tantalum manganese boride TaMn₂B₄ (space group Immm, #71); r2SCAN; modulus of elasticity in shear 217 GPa; tensile modulus 510 GPa
ThAsTe (space group P4/nmm, #129); r2SCAN; modulus of elasticity in shear 37 GPa; tensile modulus 95 GPa
gallium vanadium oxide Ga₃VO₇ (space group R3m, #160); r2SCAN; modulus of elasticity in shear 58 GPa; tensile modulus 155 GPa
Li₂BeGeSe₄ (space group I4̄, #82); r2SCAN; modulus of elasticity in shear 21 GPa; tensile modulus 55 GPa
BaCd2O3 (space group Imm2); r2SCAN; modulus of elasticity in shear 35 GPa; tensile modulus 94 GPa
UMoC2 (space group Pnma); r2SCAN; modulus of elasticity in shear 145.5 GPa; tensile modulus 365 GPa
magnesium mercury zinc sulfide Mg₂HgZnS₄ (space group I4̄2m, #121); r2SCAN; modulus of elasticity in shear 22 GPa; tensile modulus 59 GPa
AgGe₂Te₃ (space group P1̄, #2); r²SCAN+rVV10; modulus of elasticity in shear 11 GPa; tensile modulus 30 GPa
intermetallic Tb₂Mg₃Ni₂ (space group Cmmm, #65); r2SCAN; modulus of elasticity in shear 25 GPa; tensile modulus 64 GPa
strontium aluminum oxide SrAl₂O₄ (space group P6₃, #173); r2SCAN; modulus of elasticity in shear 46 GPa; tensile modulus 118 GPa
LaSnF7 (space group P21/c); r2SCAN; modulus of elasticity in shear 25 GPa; tensile modulus 61 GPa
scandium titanium oxide Sc₂TiO₅ (space group Cmc2₁, #36); r²SCAN+U; modulus of elasticity in shear 72 GPa; tensile modulus 189 GPa